DFT results

DFT (PBE) run on orthorhombic Ge2PdPt(010) slab [Pmn21, No. 31], 5.7 Å thick film (remark: doubtful: it includes the strain energy of another functional's geometry) finished: surface energy = 1.22 J/m²
DFT (PBEsol) run on monoclinic As4In6PSb [Cm, No. 8], neutral Sb on the In site (site 4 of 4), periodic cell with 36 atoms finished: mean outward shift of the defect site's first shell of neighbours = 0.113 Å, largest shift of a host atom = 0.170 Å
DFT (PBE) run on β-AlLi, In substituting for Li, 1 out of 16 finished: density of states within about 0.4 eV of the Fermi level = 0.220 states/eV per atom
WC run on S6Sn2Ti, sheet finished: formation energy = -0.73 eV per atom
DFT (PBE) run on rock-salt CTa(110) slab [Fm-3m, No. 225], 6.3 Å thick film finished: surface energy = 3.24 J/m²; vs experiment: CTa (phase not stated): mean surface energy 1.29 J/m² (1373 K)
r2SCAN+rVV10 run on orthorhombic Cl4N4SnTiZr2 [Fmm2, No. 42] (remark: doubtful) finished: hole mass (harmonic mean over directions) = 0.679 m_e
PBE+D3(BJ) run on monoclinic Hf3Se5Te [Cm, No. 8], sheet, layer count 2 finished: mean distance to the nearest neighbour = 2.684 Å, height between the outermost atoms = 9.696 Å, mean spacing of the layers = 6.247 Å
DFT (PBEsol) run on trigonal AlAs3GaIn [P3m1, No. 156], neutral Ga on the Al site, 24-atom host supercell, chemical potentials taken from the elemental phases finished: formation energy = 0.26 eV